Computed values

Within DFT (r2SCAN), B3 beryllium selenide is found to have an electron–phonon contribution to dE_g/dT near 300 K (r2SCAN phonons, no thermal expansion) of -0.324 meV/K. Within DFT (r2SCAN), Mg3HgTe4 [P-43m] is found to have an electron–phonon contribution to dE_g/dT near 300 K (r2SCAN phonons, no thermal expansion) of -0.512 meV/K.